Within r²SCAN+rVV10, Rb2Cr3Mo3S6 (space group P-6, No. 174) is found to have a heat of formation of -0.87 eV per atom. Within r²SCAN+U, MnCrO3 (space group P-1, No. 2) is found to have a heat of formation of -2.17 eV per atom. BaZrB2O6 (space group P21, No. 4) was studied in r2SCAN, where its incompressibility equals 131 GPa. Within HSE06, MnPd3O4 (space group Cmmm, No. 65) is found to have a calculated band gap E_g of 1.44 eV. Sr3ZnS4 (space group R3m, No. 160) was studied in r²SCAN+rVV10, where its magnetic moment equals 0.00 μB/atom. Within r2SCAN, iridium(V) fluoride (IrF5) (space group C2221, No. 20) is found to have an average volume per atom of 14.1 Å^3/atom. NaPbSbTe3 (space group Pmn21, No. 31) was studied in HSE06, where its calculated band gap E_g equals 0.89 eV. Within r²SCAN+U, ferric antimonate (FeSbO4) (space group P21/c, No. 14) is found to have a largest local moment of 4.03 Bohr magnetons, a μ_0M_s of 0.00 T and an energetic preference for ferromagnetism over the lowest-lying alternative ordering of -80.3 meV per magnetic atom.